Relaxed structures from a DFT study of a Si dangling bond (backed by three Si) near the interface of HfSiO4 on Si(001)

They can include metastable forms and reference structures, such as a clean host or a free molecule. Learned potentials proposed many of the starting structures, and made any amorphous part.

A reaction's end (H5Hf19O88SSi123, net moment 1 μB), relaxed in r2SCAN:
236
Lattice="10.8885 0 0 0 10.8885 0 -1.2979 0.0441 32.6726" pbc="T T T"
O 1.189 3.962 0.028
O 3.581 6.831 0.042
O 9.234 1.456 0.117
Si 0.237 5.247 0.434
Si 4.819 5.796 0.422
Si 5.628 10.273 0.43
Si 8.092 2.523 0.618
Si 7.428 8.68 0.593
Si 10.34 0.378 0.669
Si 2.265 2.913 0.715
Si 2.552 7.94 0.722
Si 6.467 1.266 1.742
Si 9.314 4.214 1.7
Si 6.441 6.91 1.764
Si 3.837 9.562 1.826
Si 3.826 4.178 1.874
Si 9.178 9.599 1.852
Si 1.028 1.449 2.017
Si 1.09 6.746 2.04
Si 7.876 5.526 3.048
Si 5.173 2.716 3.114
Si 2.454 0.031 3.191
Si 7.842 0.054 3.248
Si 10.545 8.203 3.186
Si 10.564 2.883 3.257
Si 5.115 8.187 3.25
Si 2.491 5.454 3.36
Si 6.543 4.128 4.443
Si 3.786 1.422 4.538
Si 9.171 6.855 4.526
Si 1.061 9.563 4.522
Si 9.202 1.465 4.56
Si 6.482 9.571 4.59
Si 1.058 4.137 4.655
Si 3.803 6.867 4.656
Si 5.123 0.066 5.92
Si 10.593 0.071 5.863
Si 2.422 2.745 5.942
Si 7.849 2.817 5.897
Si 5.202 5.468 5.886
Si 10.551 5.531 5.92
Si 2.401 8.239 5.936
Si 7.844 8.205 5.925
Si 6.489 1.452 7.245
Si 3.805 4.142 7.239
Si 9.23 9.6 7.226
Si 1.044 1.392 7.285
Si 9.201 4.159 7.28
Si 6.5 6.838 7.295
Si 1.028 6.887 7.269
Si 3.756 9.604 7.293
Si 7.862 0.081 8.565
Si -0.326 2.779 8.614
Si 5.138 2.798 8.618
Si 2.428 5.516 8.568
Si 5.119 8.219 8.627
Si -0.316 8.257 8.615
Si 2.393 0.055 8.668
Si 7.856 5.501 8.67
Si 1.074 4.159 9.913
Si 6.504 9.622 9.927
Si 9.188 1.414 9.973
Si 3.77 1.458 9.969
Si 6.473 4.138 10.019
Si 3.735 6.868 9.986
Si 9.216 6.909 9.976
Si 1.028 9.574 10.023
Si -0.351 0.058 11.345
Si 5.138 0.084 11.284
Si 2.411 2.828 11.308
Si -0.259 5.539 11.254
Si 5.095 5.521 11.349
Si 7.852 8.293 11.312
Si 7.818 2.74 11.36
Si 2.387 8.21 11.391
Si 9.274 4.157 12.536
Si 1.057 1.432 12.616
Si 6.457 6.95 12.629
Si 3.735 4.173 12.734
Si 3.796 9.634 12.651
Si 6.435 1.374 12.754
Si 1.012 6.835 12.758
Si 9.182 9.613 12.755
Si 7.93 5.566 13.791
Si -0.294 2.808 13.914
Si 2.424 0.1 13.979
Si 5.054 2.758 14.081
Si -0.366 8.211 14.103
Si 5.14 8.328 14.059
Si 2.386 5.507 14.156
Si 7.769 10.898 14.168
Si 6.487 4.316 15.031
Si 9.181 1.526 15.252
Si 1.085 9.615 15.334
Si 1.002 4.06 15.422
Si 9.043 6.864 15.38
Si 3.758 6.995 15.415
Si 3.656 1.443 15.495
Si 6.479 9.507 15.678
Si 5.53 5.883 16.403
Si -0.242 0.219 16.525
Si -0.582 5.325 16.551
Si 2.664 8.602 16.796
Si 4.87 10.829 16.82
Si 1.956 2.432 16.879
Si 7.261 7.51 16.887
Si 8.454 2.85 17.057
O 0.878 1.216 17.23
O 9.217 4.299 17.228
H 7.013 3.048 17.328
O 3.794 9.69 17.504
H 9.935 10.301 17.548
O 0.241 6.213 17.643
S 4.644 4.415 17.671
O 5.35 0.812 18.137
H 3.59 5.117 18.114
O 9.037 1.856 18.182
O 2.043 8.234 18.275
O 2.242 2.896 18.408
O 7.61 7.456 18.495
Hf 0.595 7.107 19.311
Si 4.799 0.971 19.648
O 3.167 0.611 19.681
O 9.944 8.511 19.818
O -0.165 0.355 19.946
Hf 3.202 9.38 19.915
O 9.831 5.827 20.043
Hf 8.976 1.617 20.112
Hf 1.541 2.057 20.091
O 4.161 7.699 20.104
O 2.008 6.137 20.215
O 7.559 0.33 20.301
O 5.123 2.398 20.313
O -0.057 3.228 20.302
O 4.424 5.037 20.438
Hf 8.251 7.236 20.369
O 8.364 3.539 20.462
O 1.319 9.047 20.459
O 5.234 10.5 20.488
Si -0.159 9.74 20.601
Si 9.721 4.341 20.779
Si 3.522 6.341 20.777
Si 4.297 3.575 21.108
O 2.754 3.143 21.159
O 7.608 8.934 21.276
Si 6.656 10.327 21.45
O 7.09 6.161 21.681
O 1.419 0.923 22
O 3.203 9.747 22.099
O 9.418 1.611 22.218
O -0.578 9.838 22.155
O 3.508 6.612 22.346
O 9.917 4.701 22.356
O 9.304 7.334 22.367
O 4.95 3.817 22.601
O 5.765 9.224 22.633
O 6.97 0.542 22.658
Si 2.705 0.262 22.801
O 3.871 1.32 23
Si 8.063 1.622 23.194
Hf 7.357 7.965 23.209
Si 9.665 6.024 23.263
Hf -0.138 0.331 23.407
O 7.415 3.079 23.425
Hf 6.598 4.993 23.38
Hf 4.142 8.184 23.356
O 5.732 6.916 23.881
O 8.262 5.909 24.114
O 2.097 7.989 24.096
O 0.061 6.175 24.206
O 1.895 10.85 24.192
Hf 4.597 2.643 24.288
O 8.921 0.928 24.422
O 7.863 9.088 24.686
Si 1.361 6.79 24.922
O 5.735 1.255 25.046
O -0.206 9.964 25.042
O 5.653 4.355 25.21
O 2.458 5.623 25.215
O 4.026 9.185 25.193
O 3.016 3.07 25.391
Hf 1.776 9.38 25.804
Hf 8.871 10.257 25.847
Si 2.534 4.367 26.235
O 0.991 7.618 26.266
Si 5.941 1.063 26.615
Si 4.573 9.24 26.716
O 7.47 0.641 26.964
O -1.034 1.14 26.973
O 1.072 4.271 26.953
O 5.704 8.148 27.102
O 5.081 10.706 27.124
O 5.635 2.469 27.313
Hf 5.724 4.403 27.256
O 1.23 10.584 27.302
O 8.977 9.113 27.45
O 3.596 4.607 27.467
O 3.194 9.058 27.537
Si 0.227 0.755 27.85
O 7.641 4.708 27.755
O 1.145 2.009 28.405
Hf 8.428 1.089 28.711
O 5.197 6.138 28.67
Si 5.82 7.639 28.665
Hf 0.609 4.087 28.8
O 9.579 3.198 28.907
Si 8.662 4.595 29.006
Si 8.479 8.874 28.957
O 3.556 0.846 29.056
O -0.907 5.604 29.071
O 7.394 7.66 29.074
O -0.578 0.303 29.218
O 5.263 3.804 29.531
O 7.854 10.259 29.501
Si 2.33 1.693 29.581
O 1.634 5.712 29.647
O 4.915 8.564 29.611
Hf 3.682 5.046 29.704
Hf 3.358 9.78 29.666
O 7.177 2.071 29.796
O 2.423 3.304 29.903
O -1.066 8.511 29.852
O 1.633 8.766 29.942
O 7.733 4.547 30.345
Si 6.552 3.4 30.43
Hf 0.201 7.024 30.408
O 1.602 0.665 30.614
Hf 0.214 10.104 30.763
O 3.988 5.397 31.588
O 3.86 10.282 31.55
O -0.964 6.13 31.711
H 6.552 8.323 31.896
O 6.088 3.205 31.956
O -1.041 10.819 32.037
O 0.394 8.441 32.069
H 1.673 2.249 32.302

A reaction's end (H5Hf19O88SSi123, net moment 1 μB), relaxed in r2SCAN:
236
Lattice="10.8885 0 0 0 10.8885 0 -1.2979 0.0441 32.6726" pbc="T T T"
O 9.262 1.445 0.133
O 1.235 3.954 0.054
O 3.614 6.832 0.069
Si 4.843 5.785 0.439
Si 5.644 10.256 0.438
Si 0.267 5.227 0.461
Si 8.116 2.51 0.631
Si 7.455 8.665 0.615
Si 10.363 0.363 0.691
Si 2.307 2.898 0.742
Si 2.565 7.935 0.72
Si 9.348 4.188 1.73
Si 6.501 1.245 1.766
Si 6.478 6.886 1.787
Si 3.862 9.54 1.846
Si 3.869 4.162 1.904
Si 9.21 9.581 1.881
Si 1.067 1.426 2.037
Si 1.127 6.733 2.059
Si 7.918 5.504 3.085
Si 2.495 0.013 3.225
Si 5.22 2.698 3.15
Si 10.587 8.187 3.219
Si 7.881 0.037 3.281
Si 10.608 2.857 3.287
Si 5.152 8.165 3.275
Si 2.534 5.441 3.386
Si 6.599 4.098 4.494
Si 3.838 1.397 4.576
Si 9.257 1.434 4.601
Si 9.225 6.83 4.564
Si 1.115 9.537 4.566
Si 6.529 9.543 4.621
Si 1.111 4.112 4.685
Si 3.857 6.839 4.695
Si 10.651 0.044 5.916
Si 5.258 5.441 5.937
Si 5.181 0.038 5.961
Si 2.48 2.723 5.982
Si 7.915 2.783 5.953
Si 10.612 5.503 5.96
Si 2.461 8.211 5.985
Si 7.9 8.181 5.963
Si 1.115 1.366 7.337
Si 6.558 1.406 7.301
Si 3.869 4.105 7.295
Si 9.279 4.127 7.334
Si 1.094 6.848 7.322
Si 6.572 6.809 7.345
Si 3.829 9.571 7.345
Si 9.292 9.563 7.279
Si 7.927 0.028 8.637
Si 2.497 5.481 8.631
Si 2.474 0.028 8.719
Si -0.241 2.753 8.681
Si 5.217 2.762 8.67
Si 7.936 5.472 8.721
Si -0.25 8.217 8.668
Si 5.199 8.187 8.686
Si 3.874 1.408 10.031
Si 9.263 1.38 10.022
Si 1.165 4.122 10.005
Si 3.823 6.828 10.042
Si 9.3 6.863 10.05
Si 6.592 9.554 10.028
Si 6.559 4.106 10.069
Si 1.109 9.536 10.062
Si -0.177 5.505 11.344
Si -0.271 0.018 11.375
Si 5.236 0.04 11.37
Si 7.904 2.713 11.409
Si 2.539 2.786 11.377
Si 5.194 5.488 11.408
Si 2.477 8.18 11.426
Si 7.935 8.204 11.425
Si 1.157 1.381 12.629
Si 9.345 4.116 12.621
Si 3.874 9.581 12.717
Si 6.541 1.357 12.825
Si 3.876 4.129 12.813
Si 1.131 6.817 12.817
Si 6.542 6.851 12.774
Si 9.284 9.571 12.806
Si -0.163 2.763 13.91
Si 2.489 0.057 13.998
Si 7.972 5.425 13.958
Si 5.216 8.273 14.129
Si 5.189 2.726 14.196
Si 2.513 5.475 14.189
Si -0.238 8.201 14.153
Si 7.902 10.889 14.204
Si 9.39 1.46 15.284
Si 1.112 4.029 15.417
Si 6.741 4.025 15.41
Si 9.187 6.832 15.394
Si 1.215 9.593 15.422
Si 3.705 1.383 15.514
Si 3.861 6.913 15.524
Si 6.561 9.536 15.675
Si 5.842 5.982 16.272
Si -0.072 0.219 16.612
Si -0.447 5.291 16.56
Si 8.415 2.967 16.753
Si 7.445 7.623 16.799
Si 2.768 8.529 16.838
Si 4.92 10.795 16.843
Si 2.06 2.454 16.902
O 9.394 4.21 17.234
O 0.931 1.301 17.445
O 3.887 9.625 17.566
H 10.017 10.347 17.605
O 0.356 6.158 17.681
O 5.324 0.851 18.138
O 8.168 2.078 18.075
H 4.679 4.471 18.322
O 2.123 8.154 18.308
O 2.428 2.991 18.396
S 5.804 5.213 18.377
O 7.59 7.512 18.451
H 5.231 6.257 19.016
Hf 0.526 7.194 19.291
O 3.088 0.607 19.62
Si 4.711 0.992 19.62
O 9.859 8.575 19.745
O -0.378 0.464 19.823
Hf 8.769 1.738 19.936
Hf 1.423 2.034 19.916
Hf 3.167 9.383 19.9
O 9.748 5.89 19.965
O -0.179 3.251 20.091
O 4.049 7.647 20.229
O 7.435 0.403 20.289
O 4.967 2.443 20.275
Hf 8.193 7.288 20.345
O 1.221 9.251 20.288
O 8.269 3.647 20.444
O 4.072 4.994 20.411
O 1.756 6.291 20.473
Si -0.285 9.854 20.491
O 5.139 10.518 20.472
Si 9.671 4.392 20.683
Si 3.313 6.342 20.911
O 2.543 3.07 21.147
Si 4.07 3.537 21.119
O 7.541 8.988 21.247
Si 6.569 10.362 21.436
O 6.975 6.217 21.617
O 1.315 0.895 21.867
O 9.283 1.65 22.089
O 3.115 9.744 22.061
O -0.686 9.887 22.051
O 9.937 4.736 22.256
O 9.235 7.351 22.312
O 3.475 6.525 22.477
O 6.864 0.565 22.649
O 4.8 3.84 22.562
O 5.691 9.24 22.605
Si 2.603 0.285 22.712
O 3.769 1.346 22.935
Si 7.975 1.665 23.108
Si 9.618 6.028 23.189
Hf 7.298 7.999 23.181
Hf -0.237 0.377 23.305
O 7.294 3.11 23.346
Hf 6.491 5.023 23.323
Hf 4.08 8.204 23.351
O 5.693 6.958 23.885
O 8.199 5.882 24.014
O 2.022 8.02 24.053
O 1.794 10.898 24.105
O -0.012 6.202 24.163
O 8.855 0.994 24.343
Hf 4.507 2.653 24.257
O 7.809 9.129 24.647
Si 1.28 6.827 24.89
O 5.627 1.261 25.029
O -0.287 10.019 24.956
O 5.583 4.365 25.17
O 2.373 5.669 25.225
O 3.951 9.215 25.166
O 2.942 3.111 25.363
Hf 1.696 9.43 25.738
Hf 8.814 10.323 25.796
Si 2.472 4.402 26.228
O 0.892 7.682 26.212
Si 5.868 1.078 26.596
Si 4.495 9.248 26.699
O 7.413 0.692 26.927
O 9.799 1.177 26.951
O 1.018 4.291 26.96
O 5.615 8.133 27.057
O 5.047 10.697 27.114
Hf 5.671 4.412 27.225
O 1.176 10.642 27.22
O 5.551 2.482 27.293
O 3.549 4.628 27.45
O 8.943 9.177 27.403
O 3.118 9.087 27.515
O 7.593 4.696 27.734
Si 0.177 0.785 27.822
O 1.103 2.022 28.401
Si 5.778 7.64 28.621
Hf 8.382 1.097 28.687
O 5.17 6.132 28.656
Hf 0.566 4.095 28.807
O 9.537 3.201 28.899
Si 8.449 8.891 28.907
O 3.517 0.851 29.047
Si 8.615 4.595 28.988
O 7.362 7.675 28.993
O -0.956 5.607 29.063
O -0.613 0.305 29.188
O 5.219 3.798 29.544
O 7.816 10.265 29.473
Si 2.292 1.698 29.574
O 4.884 8.566 29.576
Hf 3.653 5.047 29.711
O 1.594 5.717 29.656
Hf 3.334 9.787 29.672
O 7.137 2.075 29.777
O -1.105 8.51 29.817
O 2.387 3.309 29.898
O 1.606 8.779 29.923
O 7.689 4.555 30.327
Si 6.518 3.399 30.432
Hf 0.156 7.02 30.404
O 1.568 0.666 30.604
Hf 0.183 10.1 30.738
O 3.981 5.389 31.59
O 3.857 10.274 31.558
O -0.963 6.102 31.726
H 6.585 8.307 31.918
O 6.102 3.191 31.97
O -1.041 10.796 32.046
O 0.403 8.423 32.057
H 1.718 2.239 32.327

A reaction's end (H5Hf19O88SSi123, net moment 1 μB), relaxed in r2SCAN:
236
Lattice="10.8885 0 0 0 10.8885 0 -1.2979 0.0441 32.6726" pbc="T T T"
O 1.219 3.966 0.044
O 9.253 1.454 0.13
O 3.605 6.838 0.064
Si 0.254 5.242 0.449
Si 4.836 5.795 0.436
Si 5.639 10.267 0.427
Si 8.107 2.518 0.629
Si 7.447 8.675 0.602
Si 10.356 0.372 0.679
Si 2.292 2.912 0.73
Si 2.56 7.943 0.718
Si 9.335 4.204 1.716
Si 6.488 1.256 1.756
Si 6.467 6.902 1.776
Si 3.853 9.556 1.832
Si 3.854 4.174 1.893
Si 9.199 9.592 1.867
Si 1.054 1.441 2.025
Si 1.113 6.745 2.05
Si 5.204 2.71 3.135
Si 7.904 5.519 3.069
Si 2.482 0.027 3.208
Si 10.572 8.199 3.204
Si 7.867 0.048 3.264
Si 10.593 2.873 3.27
Si 5.14 8.182 3.259
Si 2.518 5.453 3.372
Si 6.579 4.115 4.473
Si 9.205 6.846 4.547
Si 1.096 9.554 4.544
Si 3.819 1.413 4.558
Si 9.238 1.452 4.578
Si 6.512 9.56 4.604
Si 1.091 4.128 4.668
Si 3.838 6.859 4.671
Si 5.16 0.055 5.941
Si 10.63 0.063 5.888
Si 7.894 2.8 5.928
Si 5.236 5.462 5.909
Si 10.591 5.52 5.941
Si 7.878 8.198 5.944
Si 2.459 2.739 5.962
Si 2.441 8.229 5.96
Si 1.087 1.384 7.31
Si 6.535 1.428 7.275
Si 3.843 4.133 7.264
Si 9.254 4.144 7.31
Si 6.543 6.828 7.32
Si 1.072 6.87 7.294
Si 3.803 9.59 7.319
Si 9.268 9.586 7.251
Si 7.905 0.053 8.609
Si 5.191 2.793 8.633
Si 2.467 5.5 8.606
Si -0.272 8.243 8.635
Si 2.445 0.049 8.689
Si -0.269 2.768 8.657
Si 7.906 5.49 8.69
Si 5.168 8.207 8.662
Si 3.838 1.448 9.984
Si 9.234 1.401 10.004
Si 1.133 4.139 9.979
Si 6.529 4.127 10.042
Si 3.786 6.851 10.017
Si 9.273 6.887 10.002
Si 1.077 9.564 10.036
Si 6.562 9.583 9.991
Si 5.203 0.089 11.316
Si -0.223 5.523 11.307
Si -0.299 0.042 11.363
Si 7.871 2.735 11.394
Si 2.51 2.808 11.356
Si 5.157 5.506 11.379
Si 2.435 8.204 11.404
Si 7.917 8.231 11.376
Si 1.124 1.413 12.623
Si 9.299 4.151 12.605
Si 6.523 6.88 12.711
Si 3.843 9.637 12.651
Si 6.497 1.38 12.804
Si 3.844 4.152 12.794
Si 1.071 6.832 12.782
Si 9.249 9.588 12.781
Si -0.199 2.806 13.915
Si 2.462 0.072 14.001
Si 7.913 5.449 13.959
Si 5.213 8.36 14.039
Si -0.307 8.194 14.145
Si 5.162 2.761 14.199
Si 2.472 5.51 14.153
Si 7.856 10.9 14.181
Si 9.334 1.477 15.255
Si 1.087 4.078 15.421
Si 6.687 4.082 15.439
Si 9.09 6.852 15.418
Si 3.88 6.99 15.365
Si 1.177 9.566 15.392
Si 3.68 1.418 15.511
Si 6.529 9.543 15.671
Si 5.626 5.889 16.43
Si -0.131 0.197 16.559
Si -0.493 5.329 16.566
Si 8.383 2.982 16.773
Si 2.772 8.526 16.821
Si 4.899 10.824 16.838
Si 2.008 2.458 16.903
Si 7.303 7.57 16.874
O 9.382 4.216 17.234
O 0.885 1.276 17.324
O 3.869 9.65 17.532
H 9.964 10.35 17.576
S 4.225 5.001 17.745
O 0.31 6.21 17.667
O 5.324 0.852 18.142
O 8.196 2.07 18.087
O 2.138 8.158 18.292
O 2.327 2.918 18.425
H 5 4.086 18.351
O 7.597 7.587 18.484
Hf 0.59 7.151 19.323
H 7.222 5.286 19.479
Si 4.746 0.985 19.644
O 3.121 0.612 19.664
O -0.328 0.417 19.839
O 9.896 8.52 19.776
Hf 8.823 1.693 19.944
Hf 3.197 9.377 19.915
Hf 1.481 2.053 20.031
O 9.813 5.856 20.015
O -0.148 3.223 20.161
O 4.134 7.702 20.233
O 7.499 0.355 20.292
O 5.042 2.424 20.304
O 1.256 9.183 20.326
O 1.922 6.211 20.36
Hf 8.204 7.228 20.352
O 8.3 3.614 20.456
O 4.335 5.019 20.487
Si -0.252 9.803 20.509
O 5.185 10.508 20.477
Si 9.698 4.364 20.735
Si 3.466 6.338 20.855
Si 4.194 3.559 21.148
O 2.649 3.13 21.166
O 7.567 8.944 21.26
Si 6.61 10.33 21.442
O 7.019 6.191 21.707
O 1.358 0.909 21.918
O 9.319 1.624 22.096
O 3.146 9.745 22.08
O -0.639 9.863 22.073
O 9.935 4.702 22.31
O 9.263 7.324 22.344
O 3.503 6.55 22.436
O 6.899 0.555 22.642
O 4.874 3.803 22.626
O 5.724 9.229 22.62
Si 2.641 0.271 22.752
O 3.801 1.334 22.973
Si 8.011 1.647 23.117
Si 9.639 6.011 23.233
Hf 7.322 7.975 23.196
Hf -0.207 0.352 23.329
O 7.36 3.098 23.381
Hf 6.539 5.004 23.387
Hf 4.11 8.187 23.355
O 5.712 6.946 23.919
O 8.239 5.874 24.086
O 2.054 8.004 24.072
O 1.822 10.878 24.136
O 0.031 6.175 24.181
O 8.887 0.968 24.35
Hf 4.527 2.634 24.3
O 7.833 9.114 24.663
Si 1.316 6.809 24.906
O 5.658 1.238 25.048
O -0.26 9.995 24.981
O 5.605 4.345 25.215
O 2.416 5.654 25.237
O 3.972 9.211 25.18
O 2.953 3.089 25.399
Hf 1.723 9.41 25.757
Hf 8.834 10.304 25.806
Si 2.49 4.391 26.246
O 0.927 7.657 26.233
Si 5.893 1.06 26.616
Si 4.521 9.235 26.707
O 7.439 0.679 26.942
O -1.066 1.174 26.955
O 1.03 4.296 26.969
O 5.638 8.121 27.073
O 5.072 10.681 27.14
O 1.202 10.63 27.241
O 5.569 2.463 27.313
Hf 5.687 4.395 27.257
O 8.957 9.162 27.417
O 3.561 4.617 27.475
O 3.144 9.072 27.529
Si 0.2 0.781 27.824
O 7.61 4.69 27.754
O 1.121 2.022 28.404
Si 5.793 7.635 28.639
Hf 8.404 1.098 28.695
O 5.184 6.128 28.676
Hf 0.581 4.093 28.814
O 9.555 3.199 28.916
Si 8.46 8.89 28.92
Si 8.632 4.592 29.005
O 7.376 7.673 29.019
O 3.527 0.849 29.051
O -0.94 5.606 29.074
O -0.595 0.304 29.191
O 5.232 3.795 29.547
O 7.834 10.267 29.484
Si 2.304 1.698 29.58
O 4.897 8.562 29.591
Hf 3.662 5.047 29.715
O 1.608 5.718 29.663
Hf 3.345 9.782 29.659
O 7.155 2.073 29.788
O -1.091 8.514 29.826
O 2.399 3.308 29.91
O 1.615 8.778 29.929
O 7.704 4.551 30.345
Si 6.53 3.397 30.436
Hf 0.169 7.026 30.403
O 1.575 0.673 30.615
Hf 0.196 10.106 30.741
O 3.859 10.281 31.549
O 3.986 5.393 31.596
O -0.969 6.121 31.722
H 6.577 8.316 31.907
O 6.093 3.194 31.969
O -1.043 10.807 32.039
O 0.4 8.434 32.06
H 1.704 2.251 32.316

A reaction's end (H5Hf19O88SSi123, net moment 1 μB), relaxed in r2SCAN:
236
Lattice="10.8885 0 0 0 10.8885 0 -1.2979 0.0441 32.6726" pbc="T T T"
O 9.236 1.452 0.132
O 1.202 3.962 0.053
O 3.584 6.837 0.056
Si 4.815 5.793 0.431
Si 5.616 10.268 0.435
Si 0.239 5.242 0.45
Si 8.091 2.519 0.625
Si 7.426 8.678 0.612
Si 10.339 0.369 0.678
Si 2.276 2.909 0.738
Si 2.54 7.944 0.714
Si 9.315 4.205 1.719
Si 6.469 1.261 1.758
Si 6.444 6.9 1.78
Si 3.831 9.554 1.839
Si 3.836 4.176 1.898
Si 9.181 9.595 1.874
Si 1.034 1.437 2.03
Si 1.095 6.748 2.051
Si 5.185 2.714 3.143
Si 7.882 5.518 3.076
Si 2.461 0.025 3.218
Si 10.554 8.201 3.212
Si 7.848 0.053 3.27
Si 10.572 2.872 3.275
Si 5.117 8.18 3.267
Si 2.499 5.457 3.377
Si 6.557 4.118 4.488
Si 3.799 1.415 4.566
Si 9.217 1.455 4.591
Si 9.185 6.848 4.554
Si 1.075 9.555 4.559
Si 6.492 9.562 4.609
Si 1.071 4.13 4.673
Si 3.816 6.859 4.686
Si 5.14 0.056 5.949
Si 10.608 0.065 5.907
Si 7.872 2.802 5.944
Si 5.214 5.464 5.93
Si 10.571 5.521 5.949
Si 2.438 2.743 5.971
Si 2.418 8.23 5.977
Si 7.858 8.202 5.952
Si 1.069 1.39 7.327
Si 6.51 1.427 7.291
Si 3.817 4.131 7.285
Si 9.234 4.149 7.323
Si 6.527 6.837 7.335
Si 1.047 6.869 7.311
Si 3.784 9.594 7.333
Si 9.243 9.587 7.27
Si 7.877 0.052 8.63
Si 2.441 5.501 8.629
Si 2.427 0.052 8.706
Si -0.289 2.776 8.675
Si 5.165 2.787 8.656
Si 7.888 5.496 8.707
Si -0.3 8.238 8.655
Si 5.151 8.215 8.681
Si 3.818 1.441 10.019
Si 9.208 1.409 10.015
Si 1.103 4.149 10.01
Si 6.506 4.133 10.05
Si 3.771 6.852 10.03
Si 9.248 6.886 10.038
Si 1.058 9.56 10.043
Si 6.536 9.589 10.027
Si -0.324 0.04 11.36
Si 5.178 0.085 11.371
Si 2.486 2.816 11.378
Si 7.847 2.75 11.403
Si -0.25 5.527 11.359
Si 5.139 5.506 11.396
Si 2.42 8.206 11.412
Si 7.876 8.222 11.413
Si 1.092 1.411 12.621
Si 9.247 4.16 12.653
Si 3.821 9.604 12.699
Si 6.479 1.418 12.831
Si 3.83 4.157 12.817
Si 1.078 6.843 12.81
Si 6.482 6.866 12.764
Si 9.23 9.592 12.783
Si -0.241 2.789 13.919
Si 2.431 0.077 13.995
Si 7.848 5.441 14.039
Si -0.311 8.211 14.144
Si 5.14 8.276 14.126
Si 7.84 0.03 14.169
Si 2.481 5.515 14.193
Si 5.146 2.797 14.252
Si 9.311 1.47 15.288
Si 1.066 4.063 15.394
Si 9.095 6.877 15.406
Si 1.154 9.594 15.403
Si 3.649 1.412 15.507
Si 6.592 4.142 15.589
Si 3.872 6.892 15.557
Si 6.492 9.573 15.611
Si -0.489 5.333 16.53
Si -0.137 0.217 16.604
Si 5.705 6.004 16.714
Si 8.351 2.98 16.789
Si 7.365 7.727 16.829
Si 2.731 8.531 16.819
Si 4.874 10.811 16.815
Si 1.995 2.47 16.888
O 9.391 4.21 17.202
O 0.871 1.305 17.407
O 3.846 9.644 17.531
H 9.953 10.36 17.608
O 0.319 6.177 17.658
O 5.342 0.831 18.113
O 8.235 2.126 18.164
H 7.812 5.159 18.174
O 2.071 8.204 18.294
O 2.373 2.987 18.381
O 7.765 7.945 18.397
S 6.737 5.286 18.974
Hf 0.581 7.133 19.306
O 3.128 0.614 19.618
Si 4.759 0.974 19.606
O -0.322 0.323 19.835
O 9.915 8.453 19.821
Hf 8.882 1.537 19.941
Hf 3.187 9.369 19.889
Hf 1.524 2.039 19.95
H 7.593 4.056 20.036
O 9.782 5.795 19.983
O 4.12 7.679 20.114
O -0.166 3.163 20.151
Hf 8.131 7.199 20.234
O 7.514 0.275 20.262
O 5.064 2.406 20.273
O 4.266 4.997 20.286
O 1.901 6.195 20.355
O 1.271 9.134 20.386
O 5.179 10.497 20.448
O 8.324 3.56 20.562
Si -0.238 9.727 20.551
Si 9.784 4.351 20.753
Si 3.467 6.328 20.773
Si 4.196 3.573 21.047
O 2.656 3.113 21.102
O 7.53 8.888 21.219
Si 6.586 10.278 21.419
O 6.984 6.177 21.752
O 1.354 0.895 21.876
O 9.29 1.614 22.063
O 3.163 9.734 22.057
O -0.661 9.843 22.1
O 9.991 4.67 22.318
O 3.585 6.54 22.349
O 9.244 7.274 22.303
O 4.854 3.848 22.534
O 6.888 0.519 22.6
O 5.714 9.203 22.596
Si 2.641 0.261 22.712
O 3.796 1.333 22.922
Si 7.979 1.621 23.095
Si 9.639 5.995 23.223
Hf 7.326 7.939 23.151
Hf -0.201 0.351 23.324
O 7.301 3.062 23.347
Hf 4.116 8.164 23.349
Hf 6.517 5.014 23.387
O 5.713 6.95 23.948
O 2.066 7.981 24.035
O 8.253 5.817 24.082
O 1.825 10.872 24.102
Hf 4.525 2.648 24.224
O 0.028 6.18 24.169
O 8.876 0.954 24.319
O 7.864 9.085 24.615
Si 1.323 6.802 24.886
O 5.638 1.26 25.017
O -0.252 10.002 24.967
O 5.576 4.338 25.197
O 2.419 5.643 25.213
O 3.959 9.205 25.171
O 2.959 3.084 25.345
Hf 1.729 9.411 25.739
Hf 8.827 10.277 25.783
Si 2.493 4.372 26.215
O 0.941 7.657 26.208
Si 5.887 1.064 26.58
Si 4.51 9.244 26.7
O 7.428 0.65 26.898
O 9.811 1.161 26.931
O 1.03 4.277 26.935
O 5.633 8.138 27.069
O 5.045 10.701 27.106
Hf 5.678 4.391 27.242
O 1.192 10.626 27.216
O 5.607 2.459 27.308
O 8.949 9.134 27.391
O 3.554 4.589 27.453
O 3.135 9.076 27.522
O 7.598 4.704 27.735
Si 0.186 0.772 27.805
O 1.106 2.012 28.389
Si 5.777 7.633 28.631
Hf 8.386 1.089 28.661
O 5.157 6.13 28.655
Hf 0.573 4.09 28.783
O 9.545 3.199 28.878
Si 8.449 8.874 28.897
Si 8.624 4.592 28.983
O 7.361 7.662 29.008
O 3.51 0.84 29.051
O -0.946 5.604 29.057
O -0.614 0.295 29.169
O 7.818 10.257 29.444
O 5.229 3.794 29.534
Si 2.284 1.69 29.571
O 1.599 5.713 29.64
O 4.884 8.559 29.588
Hf 3.651 5.036 29.707
Hf 3.33 9.775 29.666
O 7.155 2.064 29.776
O -1.106 8.505 29.813
O 2.383 3.302 29.893
O 1.596 8.775 29.922
O 7.702 4.543 30.326
Si 6.528 3.389 30.422
Hf 0.16 7.02 30.395
O 1.55 0.67 30.605
Hf 0.17 10.102 30.733
O 3.962 5.387 31.589
O 3.836 10.274 31.555
O -0.974 6.113 31.716
H 6.557 8.325 31.915
O 6.088 3.19 31.955
O -1.067 10.804 32.031
O 0.382 8.434 32.052
H 1.688 2.251 32.322
